PBE+D3(BJ) gives ScAlSe2Te in R3m a hole mass (harmonic mean over directions) of 0.396 m_e.

r²SCAN predicts that InSc2BN4 in Cm, no. 8 (+1.5% biaxial strain in the (010) plane, other dimensions held) (remark: doubtful) has a hole mass (harmonic mean over directions) of 0.345 m_e.